Calculated properties

silica (space group P6_222), (0001)-plane biaxial strain: -3%, cell clamped out of plane by non-SCC DFTB (tight binding) -> strain energy 22.52 meV per atom, average in-plane stress (tensile positive) -9.603 GPa
HfCoNiSi2 (space group I-4m2) by PBEsol -> mean density of states in a window of roughly ±0.2 eV centred on EF 0.751 states/eV per atom